First-principles data

Task: estimate the r2SCAN result for a defect pair of a lanthanum atom occupying an aluminum lattice site and a fluorine atom occupying an oxygen lattice site in α-Al₂O₃.
Answer: lowest energy found relative to the nearest-neighbour configuration for defects 3.22 Å apart in charge state +1 0.45 eV, lowest energy found relative to the nearest-neighbour configuration for defects 3.43 Å apart in charge state +1 0.54 eV, lowest energy found relative to the nearest-neighbour configuration for defects 3.56 Å apart in charge state +1 0.40 eV, lowest energy found relative to the nearest-neighbour configuration for defects 3.86 Å apart in charge state +1 0.23 eV, lowest energy found relative to the nearest-neighbour configuration for defects 4.16 Å apart in charge state +1 0.01 eV and lowest energy found relative to the nearest-neighbour configuration for defects 4.33 Å apart in charge state +1 0.34 eV

Q: What does r2SCAN give for a defect pair of a tantalum atom occupying a hafnium lattice site and a lutetium atom occupying a hafnium lattice site in m-HfO₂?
A: The lowest energy found relative to the nearest-neighbour configuration for defects 4.54 Å apart in charge state 0 is 0.14 eV.